1. Sr3Pd4Sn2 (C2/m): DFT (r2SCAN) nearest neighbours (Pd–Sn) 2.69 Å, nearest neighbours (Sr–Pd) 3.13 Å